Computed values

Compound	Symmetry	System	Functional	Calculated Eg,surf [eV]
cesium thallium chloride (Cs₃Tl₂Cl₉)	R3̄c	(011̄2) slab, outermost layer a half layer of Cl, subsurface Cs	r2SCAN+rVV10	2.57